Computed values

## nitrogen substituting for oxygen in amorphous InGaZnO<sub>4</sub>, at an O site originally bonded to Ga at 1.92 Å, Zn at 2.00 Å, Ga at 2.11 Å, In at 2.25 Å
HSE06 (relaxed in HSE06) results
remark: a learned potential made the glass; not checked against measurements, and a related check on crystals missed; one site in one model
(0/+) thermodynamic transition level below the conduction band edge: 0.89 eV
(-/0) thermodynamic transition level below the conduction band edge: 1.19 eV
(-/+) thermodynamic transition level above the valence band edge: 1.42 eV
(0/+) thermodynamic transition level above the valence band edge: 1.57 eV
(-/0) thermodynamic transition level above the valence band edge: 1.26 eV